Crystal & Case & Theory & Remark & Result \\
\hline
(101) face of α-cristobalite (SiO$_2$) bearing 4.9 single silanols (≡Si–OH) per square nanometre & reaction O-H* + Ta(NtBu)(NMe2)3 → O-Ta(NtBu)(NMe2)2* + HNMe2 (first ligand exchange), 1.63 nm² supercell & r²SCAN+rVV10 & - & ε$_{HOMO}$ of the starting slab relative to the vacuum level -8.31 eV; vacuum-referenced LUMO level of the slab prior to the reaction -1.60 eV; surface-normal dipole of the simulation cell at the TS minus that of the surface before reaction (positive outwards) 0.75 e Å \\
Ge(110), with one H on each top Ge atom & etch step (*Ge)(*GeH)2Ge(OCH3) + H2O(g) → (*Ge)(*GeH)Ge(OCH3)(OH) + *GeH2 (H2O breaking the Ge-Ge chain bond), 1.36 nm² cell & r²SCAN+rVV10 & its k-points omit Γ, so the gap may be too wide & position of the slab's highest filled level prior to reaction, with the vacuum level set to zero -4.85 eV; E$_{LUMO}$ − E$_{vac}$ of the slab before reaction -2.71 eV \\
amorphous Si3N4 with 4.3 NH2 and 4.3 NH per nm² & etch step (*N)SiF3 + HF(g) + HF(g) → *NH + HF(g) + SiF4(g) (HF breaking the last Si-N back bond, with a second HF as the proton's relay; once the site has reacted with 2 HF), at the Si that starts bonded to F at 1.57, F at 1.58, F at 1.59 and N at 1.68 Å, whose 1.68 Å bond breaks, 1.16 nm² cell & r²SCAN+rVV10 & its edge-sharing tetrahedra may be unusually reactive; one patch of a glass that a learned potential made; one site of one small amorphous model; the reference surface relaxed to a lower form; the surface is metastable, as it has a lower form & vacuum-referenced energy of the slab's highest occupied state after reaction and desorption of any volatile product -4.67 eV; lowest unoccupied energy level of the slab relative to vacuum after the reaction step and removal of any gaseous product -0.76 eV; post-reaction outward dipole of the simulation cell minus that of the pre-reaction surface (any gas-phase product excluded) 0.28 e Å \\